First-principles data

CoIr (space group C2/m), iridium-193 Mössbauer spectra / DFT-r2SCAN / Mössbauer quadrupole splitting of iridium -0.18 mm/s / EFG tensor eigenvalue V<sub>zz</sub> for Ir -1.19 ×10²¹ V/m² / Ir-site field-gradient asymmetry parameter 0.23
Hf2Co2Ir2ZnAl (space group P-4m2), 193Ir Mössbauer spectrum / DFT-r2SCAN / Mössbauer quadrupole splitting of iridium 0.24 mm/s / EFG tensor eigenvalue V<sub>zz</sub> for Ir 1.41 ×10²¹ V/m² / Ir-site field-gradient asymmetry parameter 0.84
Al<sub>2</sub>AuCu (space group Pmm2), gold-197 Mössbauer spectra / DFT-r2SCAN / Mössbauer quadrupole splitting of gold -1.61 mm/s / EFG tensor eigenvalue V<sub>zz</sub> for Au -14.8 ×10²¹ V/m² / Au-site field-gradient asymmetry parameter 0.42
AuBaGa<sub>2</sub>Zn (space group I-4m2), gold-197 Mössbauer spectra / DFT-r2SCAN / Mössbauer quadrupole splitting of gold 0.90 mm/s / EFG tensor eigenvalue V<sub>zz</sub> for Au 8.46 ×10²¹ V/m² / Au-site field-gradient asymmetry parameter 0.00
NiAuBi2 (space group P-3m1), 197Au Mössbauer spectrum / DFT-r2SCAN / Mössbauer quadrupole splitting of gold -1.96 mm/s / EFG tensor eigenvalue V<sub>zz</sub> for Au -18.5 ×10²¹ V/m² / Au-site field-gradient asymmetry parameter 0.00
Al<sub>6</sub>Au<sub>3</sub>Sr<sub>2</sub> (space group P-62m), gold-197 Mössbauer spectra / DFT-r2SCAN / Mössbauer quadrupole splitting of gold -1.46 mm/s / EFG tensor eigenvalue V<sub>zz</sub> for Au -13.5 ×10²¹ V/m² / Au-site field-gradient asymmetry parameter 0.38
AuSeTl (space group Imma), gold-197 Mössbauer spectra / r2SCAN+rVV10 / Mössbauer quadrupole splitting of gold -4.95 mm/s / EFG tensor eigenvalue V<sub>zz</sub> for Au -46.7 ×10²¹ V/m² / Au-site field-gradient asymmetry parameter 0.02
AuPt<sub>2</sub>Ru (space group R-3m), gold-197 Mössbauer spectra / DFT-r2SCAN / Mössbauer quadrupole splitting of gold 0.52 mm/s / EFG tensor eigenvalue V<sub>zz</sub> for Au 4.87 ×10²¹ V/m² / Au-site field-gradient asymmetry parameter 0.00
AuMg<sub>16</sub>Zn<sub>12</sub> (space group Cm), gold-197 Mössbauer spectra / DFT-r2SCAN / Mössbauer quadrupole splitting of gold 1.44 mm/s / EFG tensor eigenvalue V<sub>zz</sub> for Au 13.3 ×10²¹ V/m² / Au-site field-gradient asymmetry parameter 0.35
Ti2Fe2CoIrAl2 (space group P-4m2), 193Ir Mössbauer spectrum / DFT-r2SCAN / Mössbauer quadrupole splitting of iridium 0.25 mm/s / EFG tensor eigenvalue V<sub>zz</sub> for Ir 1.60 ×10²¹ V/m² / Ir-site field-gradient asymmetry parameter 0.00
Ni2AuAl (space group P4/mmm), 197Au Mössbauer spectrum / DFT-r2SCAN / Mössbauer quadrupole splitting of gold 0.16 mm/s / EFG tensor eigenvalue V<sub>zz</sub> for Au 1.52 ×10²¹ V/m² / Au-site field-gradient asymmetry parameter 0.00
Ag<sub>4</sub>AuBr<sub>5</sub> (space group R3m), gold-197 Mössbauer spectra / r2SCAN+rVV10 / Mössbauer quadrupole splitting of gold 1.30 mm/s / EFG tensor eigenvalue V<sub>zz</sub> for Au 12.2 ×10²¹ V/m² / Au-site field-gradient asymmetry parameter 0.00
IrNiO<sub>4</sub> (space group Cmmm), iridium-193 Mössbauer spectra / DFT-r2SCAN / Mössbauer quadrupole splitting of iridium 4.93 mm/s / EFG tensor eigenvalue V<sub>zz</sub> for Ir 28.8 ×10²¹ V/m² / Ir-site field-gradient asymmetry parameter 0.84
Cu2Au4Zn (space group I4/mmm), 197Au Mössbauer spectrum / DFT-r2SCAN / Mössbauer quadrupole splitting of gold 1.93 mm/s / EFG tensor eigenvalue V<sub>zz</sub> for Au 17.4 ×10²¹ V/m² / Au-site field-gradient asymmetry parameter 0.50
AgAuBa<sub>6</sub>Pt (space group P-31c), gold-197 Mössbauer spectra / DFT-r2SCAN / Mössbauer quadrupole splitting of gold -0.05 mm/s
As<sub>2</sub>AuNSr<sub>6</sub> (space group P2<sub>1</sub>/c), gold-197 Mössbauer spectra / r2SCAN+rVV10 / Mössbauer quadrupole splitting of gold -5.17 mm/s / EFG tensor eigenvalue V<sub>zz</sub> for Au -48.5 ×10²¹ V/m² / Au-site field-gradient asymmetry parameter 0.17
Ce3Ir2B2N3 (space group I4/mmm), 193Ir Mössbauer spectrum / DFT-r2SCAN / Mössbauer quadrupole splitting of iridium 8.04 mm/s / EFG tensor eigenvalue V<sub>zz</sub> for Ir 52.2 ×10²¹ V/m² / Ir-site field-gradient asymmetry parameter 0.00
IrPtTi<sub>2</sub> (space group Cmmm), iridium-193 Mössbauer spectra / DFT-r2SCAN / Mössbauer quadrupole splitting of iridium -1.80 mm/s / EFG tensor eigenvalue V<sub>zz</sub> for Ir -11.6 ×10²¹ V/m² / Ir-site field-gradient asymmetry parameter 0.18
Ag<sub>3</sub>AuSr<sub>4</sub> (space group Pmm2), gold-197 Mössbauer spectra / DFT-r2SCAN / Mössbauer quadrupole splitting of gold 1.35 mm/s / EFG tensor eigenvalue V<sub>zz</sub> for Au 11.7 ×10²¹ V/m² / Au-site field-gradient asymmetry parameter 0.74
AuBiCSc<sub>4</sub> (space group Cmcm), gold-197 Mössbauer spectra / DFT-r2SCAN / Mössbauer quadrupole splitting of gold 3.96 mm/s / EFG tensor eigenvalue V<sub>zz</sub> for Au 36.4 ×10²¹ V/m² / Au-site field-gradient asymmetry parameter 0.39
Sc2NiIrGa4 (space group Amm2), 193Ir Mössbauer spectrum / DFT-r2SCAN / Mössbauer quadrupole splitting of iridium 1.43 mm/s / EFG tensor eigenvalue V<sub>zz</sub> for Ir 9.22 ×10²¹ V/m² / Ir-site field-gradient asymmetry parameter 0.19
AuIrTi (space group C2/m), gold-197 Mössbauer spectra / DFT-r2SCAN / Mössbauer quadrupole splitting of gold 1.07 mm/s / EFG tensor eigenvalue V<sub>zz</sub> for Au 9.25 ×10²¹ V/m² / Au-site field-gradient asymmetry parameter 0.77
Bi<sub>2</sub>IrMg<sub>6</sub> (space group P-62m), iridium-193 Mössbauer spectra / DFT-r2SCAN / Mössbauer quadrupole splitting of iridium 1.52 mm/s / EFG tensor eigenvalue V<sub>zz</sub> for Ir 9.83 ×10²¹ V/m² / Ir-site field-gradient asymmetry parameter 0.00
AuCaLaPd (space group Amm2), gold-197 Mössbauer spectra / DFT-r2SCAN / Mössbauer quadrupole splitting of gold -1.03 mm/s / EFG tensor eigenvalue V<sub>zz</sub> for Au -9.72 ×10²¹ V/m² / Au-site field-gradient asymmetry parameter 0.03